crystal & symmetry & case & method & remark & net spin moment [μ_B/atom] \\
\hline
intermetallic Pd$_{2}$Ni(001) slab & I4/mmm & 16.3 Å thick layer & DFT (PBEsol) & - & 0.51 \\
intermetallic MnGaAl$_{2}$ & I4/mmm & - & PBEsol+SOC & - & 0.48 \\
cubic Cs$_{2}$AgFeCl$_{6}$ & - & - & r²SCAN+rVV10 & not the ground state & 0.50 \\
Co3Ni & Pmmn & (100) surface, 11.9 Å film & DFT (PBEsol) & - & 1.42 \\
intermetallic Fe$_{2}$PtAu(110) slab & P4/mmm & 3.8 Å thick layer & DFT (PBEsol) & - & 1.67 \\
TiRe3Pd10Cu2 & Pmmm & - & DFT (PBEsol) & - & 0.32 \\
intermetallic FeIr$_{3}$Zn$_{2}$ & Cmmm & - & hybrid DFT (HSE06) & - & 0.74 \\
intermetallic Nb$_{2}$MoCo & P4/mmm & - & SCAN+rVV10 & - & 0.35 \\
copper(II) tetracyanoborate & C2/m & - & SOGGA & - & 0.05 \\
triclinic CuWO$_{4}$(110) slab & - & 10.3 Å thick layer & DFT-LDA & not the ground state & 0.00 \\
InFeIr$_{2}$O$_{7}$ (indium iron iridium oxide) & Imma & - & DFT (PBEsol) & not the ground state & 0.30 \\
HoOH & F-43m & (110) surface, 9.2 Å film & hybrid DFT (HSE06) & - & 1.33 \\
intermetallic TiFe$_{2}$Al$_{5}$ & I4/mmm & - & DFT (PBEsol) & doubtful: it relaxed to a cell whose proportions differ from the given one's by over 8% & 0.18 \\
VSn$_{2}$TaTe$_{8}$ (vanadium tin tantalum telluride) & P2/m & - & v2-sregTM & - & 0.11 \\
BaFeSi$_{3}$ (barium iron silicide) & - & (100)-oriented film, thickness ≈ 8 Å, indices referred to the ordered cell & hybrid DFT (HSE06) & - & 0.49 \\
NpIr$_{2}$Si$_{2}$ (neptunium iridium silicide) & P4/nmm & (100) slab, 4.1 Å thick layer & DFT (r2SCAN) & not the ground state & 0.67 \\
intermetallic NiCu(10-11) slab & R-3m & 8.5 Å thick layer & hybrid DFT (HSE06) & - & 0.43 \\
VPt3 & - & (001) film, about 9 Å thick ({0001} on the underlying hexagonal axes), with Ni for the outermost Pt & DFT (r2SCAN) & doubtful & 0.14 \\
intermetallic Ti$_{2}$MnFe(110) slab & Fm-3m & 6.2 Å thick layer & DFT (PBEsol) & - & 0.44 \\
MnFeAl2 & Fm-3m & (110) surface, 4.1 Å film & rev-vdW-DF2+SOC & - & 1.13 \\
MnAuO3 & P21/m & (100) surface, 8.9 Å film & hybrid DFT (HSE06) & not the ground state & 0.80 \\
D019 MoCo$_{3}$ & - & - & HISS & - & 1.46 \\
CaMnAsH & P4/nmm & - & mBEEF & - & 0.57 \\
intermetallic FePt$_{4}$Ni$_{3}$(100) slab & I4/mmm & 9.5 Å thick layer & HSEsol & - & 1.07 \\
NbFeGe (niobium iron germanide) & Pnma & (010) slab, 7.6 Å thick layer & hybrid DFT (HSE06) & - & 0.84 \\
intermetallic Ta$_{2}$WMn(110) slab & Fm-3m & 6.6 Å thick layer & DFT (PBEsol) & doubtful & 0.29 \\
intermetallic Co$_{3}$Pt$_{3}$Ni$_{2}$ & Immm & - & DFT (r2SCAN) & - & 1.09 \\
VAlF$_{5}$ (vanadium aluminum fluoride) & Immm & - & hybrid DFT (HSE06) & - & 0.43 \\
intermetallic CrRu$_{3}$(100) slab & Imm2 & 6.7 Å thick layer & DFT (r2SCAN) & doubtful & 0.30 \\
intermetallic Ti$_{3}$TaMn$_{2}$ & - & (101)-oriented film, thickness ≈ 11 Å, indices referred to the ordered cell & DFT (r2SCAN) & - & 0.22 \\
intermetallic RhCoPt$_{2}$(11-20) slab & R-3m & 8.1 Å thick layer & hybrid DFT (HSE06) & - & 1.15 \\
UIr$_{2}$Ge$_{2}$ (uranium iridium germanide) & P4/nmm & (100) slab, 8.3 Å thick layer & DFT-LDA & not the ground state & 0.30 \\